Within HISS, N on Si's site with added H near the interface of SiO2 on Si0.75Ge0.25(001) strained to Si (8.1 Å into the Si0.75Ge0.25 from interface 1) (remark: one site in one model; shallow levels aren't counted; the passivant doesn't stay bonded at the defect) is found to have a charge state stable throughout the band gap of Si0.75Ge0.25 of 0.00 e. B on Si's site with added H near the HfO2/SiO2/Si0.75Ge0.25(001) interface, with Si0.75Ge0.25 strained to Si (0.0 Å below interface 1 on the Si0.75Ge0.25 side, top SiO2/Si0.75Ge0.25(001) interface) was studied in HISS (remark: one site in one model; shallow levels aren't counted), where its charge state stable throughout the band gap of Si0.75Ge0.25 equals 0.00 e. B on Si's site near the interface of pseudomorphic Si0.75Ge0.25 on Si(001) (z = 7.5 Å into Si, with z = 0 at interface 1) was studied in TASK (remark: one site in one model; shallow levels aren't counted), where its charge state stable throughout the band gap of Si0.75Ge0.25 equals -1 e.